Simulation summary

r2SCAN with half a core hole predicts that an O atom (neighbours Zn at 1.88 Å (which has 3 O), Ga at 1.90 Å (4 O), Zn at 1.99 Å (4 O), In at 2.21 Å (6 O)) in a-InGaZnO4 at a low density of 5.53 g/cm³ (defect-free, quenched sample 5, 1 eV broadening, energy scale calibrated to ZnO's measured peak) (remark: such values missed their lab check; a learned potential made the glass) has a rising-edge energy at 0.25 Mb in the O K-edge absorption spectrum of 532.44 eV, an O K-edge XAS centroid (528–548 eV) of 539.14 eV, an O K-edge XAS peak position (1st of 4 peaks) of 535.1 eV, an energy of the 2nd of 4 maxima in the oxygen K-edge X-ray absorption spectrum of 538.3 eV, an O K-edge XAS peak energy E_peak (3rd of 4) of 540.7 eV and an energy of the 4th of 4 peaks in the oxygen K-edge X-ray absorption spectrum of 545.5 eV.
r2SCAN with half a core hole gives an O atom (neighbours Ga at 1.91 Å (which has 4 O), Zn at 2.03 Å (4 O), Ga at 2.13 Å (5 O), Ga at 2.21 Å (5 O); 3.1 Å from the defect) at an O vacancy (charge +2; the missing O was bonded to 2 Ga and 1 Zn; nearest metals Zn at 2.2 Å, Ga at 2.4 Å, Ga at 2.9 Å, Zn at 3.3 Å and Ga at 3.3 Å) in gallium zinc oxide (amorphous, 5 Ga per 1 Zn) (1 eV broadening, energy scale calibrated to ZnO's measured peak) (remark: such values missed their lab check; a learned potential made the glass; includes a lasting rearrangement of the glass) a rising-edge energy at 0.25 Mb in the O K-edge absorption spectrum of 532.57 eV, an O K-edge XAS centroid (528–548 eV) of 538.75 eV, an O K-edge XAS peak position (1st of 3 peaks) of 534.4 eV, an energy of the 2nd of 3 maxima in the oxygen K-edge X-ray absorption spectrum of 538.8 eV and an O K-edge XAS peak energy E_peak (3rd of 3) of 540.8 eV.